Computed values

compound & system & functional & remark & result \\
\hline
anatase-type TiO₂ with Si occupying 2 of the Ti sites in 8 formula units & one SQS supercell relaxed to zero stress, C2/m symmetry & r2SCAN+rVV10 & not checked against measurements & min. lattice const. 3.697 Å; intermediate unit-cell dimension 3.697 Å; longest unit-cell edge 9.302 Å; cell volume per formula unit 31.78 Å³; maximum deviation of the atoms from their ideal crystallographic positions 0.23 Å \\
gaseous SiF3 & name: silicon trifluoride & ωB97M-V without VV10//ωB97X-D3(BJ) & - & permanent dipole moment 1.22 D \\
interstitial-O-containing asymmetric Σ27 GB in bcc Mo, planes (1 -4 1)/(-11 -4 5), misorientation angle 35.4° & site at rank 18 of 87 in descending stability according to a machine-learned interatomic potential, solute atoms per area 0.79 nm⁻² & PBEsol + Landauer transport & the same calculation in r2SCAN missed its lab check on pure metals' clean boundaries; the solute changed the boundary's structure & impurity-induced excess boundary resistance (resistance × area) 0.101 fΩ m²; area-normalized resistance 1.01 fΩ m²; average reflection probability R for electrons incident from the (1 -4 1) grain 56.3 %; average reflection probability R for electrons incident from the (-11 -4 5) grain 55.7 %; Landauer G/A 0.5545 ×10¹⁵ S/m² \\
hydroxylated α-quartz SiO₂(0001) surface with a geminal silanol density of 9.7 OH/nm² & etch step (*O)2Si(OH)2 + COF2(g) → (*O)2SiF(OH) + COF(OH)(g) (COF2 replacing OH), surface unit cell of 1.44 nm² & r2SCAN+rVV10 & - & Bader charge on the reacting Si atom in the transition state 3.35 e; Bader charge on the reacting O atom in the transition state -1.31 e; Bader charge on the reacting C atom in the transition state 2.33 e; Bader charge on the reacting F atom in the transition state -0.68 e \\